Calculated properties

1. CuS7SiSm3 in P63: BSE on r2SCAN linear dichroism in S K-edge XAS 0.04 Mb, redshift of the first sulfur K-edge peak from the conduction band onset by the Bethe-Salpeter equation -2.0 eV
2. Mn<sub>2</sub>Ti Laves phase: r2SCAN+DMFT at 600 K with a fixed double counting DMFT luminous transmittance of a 10 nm thick metallic film 13 %, PM-phase bandgap E<sub>g</sub> in the DMFT calculation of optical spectra 0.0 eV, DMFT optical conductivity integrated up to 0.5 eV, normalized to the band-structure value 89 %, DMFT absorption coefficient at 5000 nm 28.5 per μm, DMFT reflectance at 5000 nm 84 %, flat-surface solar absorptivity calculated by DMFT 33.3 %